| Crystal | Symmetry | Functional | Result |
|---|---|---|---|
| monoclinic ZrO2 | P21/c | r2SCAN meta-GGA | mean linear thermal expansion (1000 K) 7.7 ppm/K; mean linear thermal expansion (1300 K) 7.8 ppm/K |
| zinc-blende GaAs | F-43m | r2SCAN meta-GGA | mean linear thermal expansion (1000 K) 7.1 ppm/K; mean linear thermal expansion (1300 K) 7.1 ppm/K |
| L10 FeNi | P4/mmm | r2SCAN meta-GGA | mean linear thermal expansion (100 K) 7.6 ppm/K; mean linear thermal expansion (200 K) 11.9 ppm/K; mean linear thermal expansion (300 K) 13.1 ppm/K; mean linear thermal expansion (400 K) 13.7 ppm/K; mean linear thermal expansion (500 K) 14.0 ppm/K; mean linear thermal expansion (700 K) 14.3 ppm/K |
| SrAl2O4 | P63 | r2SCAN meta-GGA | mean linear thermal expansion (1000 K) 7.4 ppm/K; mean linear thermal expansion (1300 K) 7.6 ppm/K |
| Sc4Co7Ge6 | Im-3m | r2SCAN meta-GGA | mean linear thermal expansion (1000 K) 12.7 ppm/K; mean linear thermal expansion (1300 K) 12.9 ppm/K |
| SrCu2O2 | I41/amd | r2SCAN meta-GGA | mean linear thermal expansion (100 K) 9.6 ppm/K; mean linear thermal expansion (200 K) 12.9 ppm/K; mean linear thermal expansion (300 K) 14.0 ppm/K; mean linear thermal expansion (400 K) 14.5 ppm/K; mean linear thermal expansion (500 K) 14.7 ppm/K |
| WMo | Fd-3m | r2SCAN meta-GGA | mean linear thermal expansion (100 K) 2.8 ppm/K; mean linear thermal expansion (200 K) 4.2 ppm/K; mean linear thermal expansion (300 K) 4.6 ppm/K; mean linear thermal expansion (400 K) 4.7 ppm/K; mean linear thermal expansion (500 K) 4.8 ppm/K; mean linear thermal expansion (700 K) 4.9 ppm/K |
| CoSb3 | Im-3 | r2SCAN meta-GGA | mean linear thermal expansion (1000 K) 9.0 ppm/K; mean linear thermal expansion (1300 K) 9.1 ppm/K |
| HfZrO4 | P21 | r2SCAN meta-GGA | mean linear thermal expansion (1300 K) 8.6 ppm/K |
| Ti3TaC4 | Pm-3m | r2SCAN meta-GGA | mean linear thermal expansion (1000 K) 7.5 ppm/K; mean linear thermal expansion (1300 K) 7.6 ppm/K |
| Ti2ZnN MAX phase | - | r2SCAN meta-GGA | mean linear thermal expansion (1000 K) 9.6 ppm/K; mean linear thermal expansion (1300 K) 9.7 ppm/K |
| ZrTi7N8 | Fm-3m | r2SCAN meta-GGA | mean linear thermal expansion (100 K) 3.1 ppm/K; mean linear thermal expansion (200 K) 6.3 ppm/K; mean linear thermal expansion (300 K) 8.0 ppm/K; mean linear thermal expansion (400 K) 8.8 ppm/K; mean linear thermal expansion (500 K) 9.3 ppm/K; mean linear thermal expansion (700 K) 9.8 ppm/K |